Simulation summary

- tau-Nb2Co21B6: r2SCAN relative change in magnetic moment per unit volumetric strain, (dM/M)/(dV/V) 1.49, K 243 GPa
- Ni8Zn [I4/mmm]: r2SCAN relative change in magnetic moment per unit volumetric strain, (dM/M)/(dV/V) 0.80, K 209 GPa